First-principles data

Formula	Symmetry	Case	Method	Remark	Result	expt.
tetragonal Li2BrI(110) surface	I-42d, no. 122	film thickness 8.6 Å	DFT (LDA)	-	calculated Eg^dir 4.361 eV	-
orthorhombic BaCd2(110) surface	Imma, no. 74	film thickness 4.4 Å	DFT-PBEsol	-	surface energy γ 0.6 J m⁻²	-
orthorhombic Cd3Zn5Se8	Pmm2, no. 25	neutral vacancy on the zinc sublattice (V_Zn) (site 5 of 5), 32-atom supercell	DFT-PBEsol	doubtful: the moment doesn't fit the electron count, so bands are partly filled on this k-mesh	total magnetic moment per cell 0.731 μB; largest local magnetic moment (spin contribution) 0.140 μB	-
monoclinic HgZn7SeTe7	Pm, no. 6	-	DFT (LDA)	-	calculated max. energy gap near EF 0.481 eV; calculated energy gap between occupied and unoccupied states 0.481 eV	-
orthorhombic Ti4NiAgAl6	Imm2, no. 44	neutral antisite silver on the titanium sublattice (Ag_Ti) (next to 8 Al, 2 Ni and 2 Ti), 24-atom supercell	DFT-r2SCAN	-	average outward displacement of the defect's nearest neighbors -0.011 Å; greatest distance moved by any host atom 0.109 Å	-
orthorhombic Pt6Cu5As(001) surface	Immm, no. 71	film thickness 11.8 Å	BEEF-vdW	-	calculated electronic band gap 0.0 eV	-
PdCoO2 delafossite	-	rhodium on the palladium site (Rh_Pd), x_Rh = 25%	DFT-r2SCAN	-	a-axis length 2.812 Å; c-axis lattice parameter 17.78 Å; average distance from the dopant site to its 2 nearest neighbors 1.991 Å; volume change per atom -0.803 %	-
CaPtAl	-	film, in (10-10) orientation,, ~12 Å thick, indexed on the ordered crystal's axes	N12	doubtful	DOS within ~0.2 eV of EF 0.489 states/eV per atom	-
rhombohedral SrHfP2(11-20) surface	R3m, no. 160	film thickness 7.6 Å	DFT-PBEsol	-	surface energy γ 1.0 J m⁻²	-
TaAsO5	P4/n	(100) surface, 13.3 Å film	OFR2	-	ionization potential (IP) 7.7 eV	-
trigonal CrTi2MoN4	P3m1, no. 156	-	DFT-HSE06	-	calculated electronic band gap 0.0 eV	-
WSTe	-	neutral Te vacancy in a sheet, 48-atom cell	DFT-PBEsol	doubtful	ionization potential (IP) 5.8 eV	-
rhombohedral KTiS2	R3m, no. 160	-	DFT (LDA)	doubtful: it includes the strain energy of another functional's geometry	formation energy -1.5 eV/atom	-
monoclinic Lu4S5O3	Cm, no. 8	-	DFT-HSE06	-	D_calc 6.612 g/cm^3; average nearest-neighbor distance ⟨dNN⟩ 2.130 Å; a-axis length 16.88 Å; b 3.779 Å; c-axis lattice parameter 7.969 Å; lattice parameter β (conventional cell) 116.2 deg	-
monoclinic arsenic selenide	C2/m, no. 12	tellurium on the arsenic site (Te_As) (6-fold site), 1 in every 12 substituted	r2SCAN+rVV10	doubtful	substitution energy 1.0 eV	-
monoclinic CrSeI	P2_1/m, no. 11	nanosheet, layer count 2	rVV10	-	largest local magnetic moment (spin contribution) 2.968 μB	-
monoclinic ZrPt2S2Se4	Cm, no. 8	nanosheet, layer count 2	r2SCAN+D3(BJ)	doubtful	ionization potential (IP) 5.9 eV	-
HfAl3	Fmmm	-	DFT-r2SCAN	-	c-axis lattice parameter 8.845 Å; D_calc 6.340 g/cm^3; average nearest-neighbor distance ⟨dNN⟩ 2.770 Å; mean separation ⟨d⟩ between aluminum and its 12 closest neighbors 2.894 Å	HfAl3 (I4/mmm): density = 6.31 g/cm³ (X-ray)
monoclinic MgCdZn4O6	Pm, no. 6	neutral vacancy on the oxygen sublattice (V_O) (site 6 of 6), 24-atom supercell	DFT-HSE06	-	calculated max. energy gap near EF 2.065 eV; calculated energy gap between occupied and unoccupied states 2.065 eV	-
rhombohedral Ti3Cr2C2N3	R-3m, no. 166	-	HSEsol	-	largest local magnetic moment (spin contribution) 2.479 μB	-
orthorhombic Eu2Cu3AuGe4	C222, no. 21	-	DFT-PBEsol	-	magnetic moment 1.4 Bohr magnetons per atom	-
Hg2Zn3S5	Imm2	(100) surface, 5.9 Å film	DFT-HSE06	-	calculated Eg^dir 2.638 eV	-
monoclinic Cd4HgS3Te2(010) surface	Cm, no. 8	film thickness 4.3 Å	BLYP	-	ionization potential (IP) 5.2 eV	-
Ti6Al2O	-	film, in (0001) orientation,, ~9 Å thick, indexed on the ordered crystal's axes	DFT (LDA)	-	work function Φ 4.7 eV	-